DFT results

According to HSEsol, CsLuSnS₄ (P1̄, #2) has a magnetic moment of 0.00 μB per atom.

According to DFT-r2SCAN, Ti₃NbCu₂ (P4mm, #99) has a magnetic moment of 0.00 μB per atom.

According to DFT-HSE06, SrB₆O₄N₄ (C2/c, #15) has a magnetic moment of 0.00 μB per atom.

According to DFT-r2SCAN, Ni₄Pd₅ (I4/mmm, #139) has a magnetic moment of 0.56 μB per atom.

According to DFT-r2SCAN, LuIr3Si7 (R-3c) has a magnetic moment of 0.00 μB per atom.

According to DFT-r2SCAN, ScTi₄N₅ (I4/mmm, #139) has a magnetic moment of 0.00 μB per atom.

At the DFT-r2SCAN level, Li₄NbO₄ (P2/c, #13) (remark: the magnetic order is undecided) shows a magnetic moment of 0.02 μB per atom.

According to DFT-HSE06, CaFe₃Ti₄O₁₂ (R3, #146) (remark: the magnetic order is undecided) has a magnetic moment of 0.60 μB per atom.